First-principles data

diffusion of the pair of substitutional B and a vacancy on Si sites along the coincidence interface of Si-terminated NiSi2(111) with O-terminated α-quartz SiO2(0001) (matched at 7:4 surface cells, rotated by 19.1°, SiO2 strained by 2.4% and 2.4%) was studied in RPBE (remark: the same calculation in r2SCAN missed its lab check; an idealized interface), where its segregation energy from the same defect in bulk NiSi2 (negative if bound) equals -0.94 eV.

diffusion of the interstitial H along the coincidence interface of Si-terminated NiSi2(111) with Ta-terminated WC-type TaN(0001) (7:12 lattice match, 10.9° rotation, strains of -1% and -1% in TaN) was studied in r²SCAN (remark: this method missed its lab check; an idealized interface), where its segregation energy from the same defect in bulk NiSi2 (negative if bound) equals -1.95 eV.